First-principles data

r²SCAN gives Sn at the bcc Mo Σ9 (221)[11̄0] symmetric tilt GB (substituting on the most open Mo site, one solute atom per 0.89 nm²) (remark: this method missed its lab check) a solute binding energy relative to a substitutional site in bulk Mo, negative if bound of -1.15 eV.